Computed values

PET-OMat-S (machine-learned potential) predicts that cubic CdSe(110) surface in F-43m (slab thickness = 13.1 Å) has a surface energy per unit area of 0.3 J/m2. PET-OMat-S (machine-learned potential) predicts that F2 Li1 Rb1(001) surface in C2/c (slab thickness = 7.7 Å) has a surface energy per unit area of 0.4 J/m2.